DFT results

thermal atomic layer deposition of Rh on Rh(211) from Rh(CH2CHCH2)3 and O2, with Rh(CH2CHCH2)3 dosed first, doses: 10 Pa for 2 s then 100 Pa for 10 s, with 5 s purges; a mean-field microkinetic model on r2SCAN+rVV10//rev-vdW-DF2 (worse than guessing on published processes) (remark: this model missed its lab check; every site acts as a step edge in the model; the precursor already loosens a ligand as it lands; the model has no sink for the precursor's carbon, so any that stays limits growth; no sign that the precursor is stable; saturation is unsure, as dense layers rebuild the surface; the slab's lower magnetic state isn't used); upper temperature limit of the ALD window (scanned from 50 to 400 °C): 400 °C
Ir growth on Ir(111) by thermal ALD with alternating Ir(CH2CHCHCH2)Cp and H2O2 pulses, doses: 10 Pa for 2 s then 100 Pa for 10 s, with 5 s purges; a mean-field microkinetic model on r2SCAN+rVV10//rev-vdW-DF2 (worse than guessing on published processes) (remark: this model missed its lab check; the model has no sink for the precursor's carbon, so any that stays limits growth; no sign that the precursor is stable); upper temperature limit of the ALD window (scanned from 50 to 400 °C): 400 °C
thermal ALD of Ru on Ru(0001) using Ru(p-cymene)(CHD) and HCOOH, doses: 10 Pa for 2 s then 100 Pa for 10 s, with 5 s purges, chd: 1,3-cyclohexadiene, cymene: p-cymene; a mean-field microkinetic model on optB88-vdW//rev-vdW-DF2 (worse than guessing on published processes) (remark: this model missed its lab check; the model has no sink for the precursor's carbon, so any that stays limits growth; no sign that the precursor is stable); upper temperature limit of the ALD window (scanned from 50 to 400 °C): 400 °C
plasma-free ALD of Mo metal on Mo(110) by successive pulses of Mo(CH2CHCH2)4, O2 and CH3OH, doses: 10 Pa for 2 s then 100 Pa for 10 s then 100 Pa for 10 s, with 5 s purges; a mean-field microkinetic model on RPBE//rev-vdW-DF2 (worse than guessing on published processes) (remark: this model missed its lab check; the precursor already loosens a ligand as it lands; the model has no sink for the precursor's carbon, so any that stays limits growth; no sign that the precursor is stable; saturation is unsure, as dense layers rebuild the surface); upper temperature limit of the ALD window (scanned from 50 to 400 °C): 400 °C